Calculated properties

HSE06 gives Ca on Zr's site next to a vacancy of O in monoclinic ZrO2 (P21/c) (charge +1, spin 1/2, on the O site with 3 Zr at a mean 2.09 Å, about C1 symmetry, nucleus: Zr with 7 O at 2.05 to 2.25 Å, 2.25 Å from the atom with the most spin) (remark: this charge is never the stable one; the isotropic part is numerically unsure by about 3 MHz; the isotropic part lacks core polarization) a principal ⁹¹Zr hyperfine value (smallest in size) of 9.14 MHz, a principal ⁹¹Zr hyperfine value (middle in size) of 9.83 MHz and a principal ⁹¹Zr hyperfine value (largest in size) of 10.8 MHz.

HSE06 predicts that F on O's site next to Y on Zr's site in HfZrO4 (Pc) (polar orthorhombic phase, Hf and Zr in alternate (001) planes, charge +1, spin 1/2, on the O site with 1 Hf and 2 Zr at a mean 2.11 Å, about C1 symmetry, nucleus: Zr with 7 O at 1.99 to 2.27 Å, 3.11 Å from the atom with the most spin) (remark: a lower, rearranged state exists; the isotropic part is numerically unsure by about 3 MHz; the isotropic part lacks core polarization) has a principal ⁹¹Zr hyperfine value (smallest in size) of 2.14 MHz, a principal ⁹¹Zr hyperfine value (middle in size) of 2.88 MHz and a principal ⁹¹Zr hyperfine value (largest in size) of 3.08 MHz.